rhombohedral Ga1 Mo3 O6 (R-3), spin-restricted
functional: r²SCAN
crystal density: 6.13 g/cc
atomisation energy per atom: 5.55 eV/atom